First-principles data

cubic SrF$_2$(111) on top of hexagonal CdS(0001)A, lattice match 2 by r²SCAN+rVV10 with HSE06 band edges → valence band offset ΔE$_v$ (positive if lower in CdS) -3.69 eV, conduction band offset ΔE$_c$ (positive if lower in CdS) 3.19 eV
Hf on In2AsP(001) by r²SCAN with HSE06 band edges (remark: this method failed a lab check: a barrier's change between two contacts on one III–V crystal; this method failed a lab check: a barrier's change between two nitrides or other such compounds on Si or Ge) → n-type SBH -0.112 eV, p-type SBH 0.863 eV
Fm-3m TiN(100) on Fm-3m AgBr(100) by r²SCAN+rVV10 (remark: this method failed a lab check: work of separation) → work of separation per unit area 0.903 J/m2
SnSe(100) (Pnma) on top of cubic Ge(111) by r²SCAN+rVV10 with HSE06 band edges → valence band offset ΔE$_v$ (positive if lower in Ge) -0.833 eV, conduction band offset ΔE$_c$ (positive if lower in Ge) -0.521 eV
orthorhombic BaSi$_2$O$_5$(100) with a cubic Al(110) overlayer by r²SCAN+rVV10 → minimum distance across the interface d$_{min}$ 1.85 Å, interface dipole potential 3.57 eV
hexagonal CdSe(0001)B on top of rhombohedral Ca$_2$AsI(0001), lattice match 2 by r²SCAN+rVV10 with HSE06 band edges → valence band offset ΔE$_v$ (positive if lower in Ca$_2$AsI) -0.538 eV, conduction band offset ΔE$_c$ (positive if lower in Ca$_2$AsI) -1.19 eV
orthorhombic Ca$_2$SnO$_4$(010) with a TiO$_2$(110) (P4$_2$/mnm) overlayer by r²SCAN+rVV10 → work of separation per unit area 1.53 J/m2, minimum distance across the interface d$_{min}$ 1.79 Å, interface dipole potential 2.49 eV
beryllium zinc phosphide BeZn$_2$P$_2$ (space group P4$_2$/nmc) by r2SCAN → modulus of rigidity (G) 46 GPa, Young's modulus E 116 GPa
rhombohedral MgPSe$_3$(0001) with a hexagonal ThIr$_5$(0001) overlayer by r²SCAN+rVV10 → minimum distance across the interface d$_{min}$ 2.19 Å, interface dipole potential -0.696 eV
Fm-3m Na2S(111) on I4/mmm Sr2TiO4(001) by r²SCAN+rVV10 with HSE06 band edges → valence band offset ΔE$_v$ (positive if lower in Sr$_2$TiO$_4$) 0.0470 eV, conduction band offset ΔE$_c$ (positive if lower in Sr$_2$TiO$_4$) 0.0984 eV
tetragonal TmOI(001) with a cubic CaS(100) overlayer by r²SCAN+rVV10 → work of separation per unit area 0.351 J/m2, minimum distance across the interface d$_{min}$ 3.47 Å, interface dipole potential 0.452 eV
trigonal AgScSe$_2$(10$\bar{1}$0) with a tetragonal In(101) overlayer by r²SCAN+rVV10 → minimum distance across the interface d$_{min}$ 2.77 Å, interface dipole potential -1.46 eV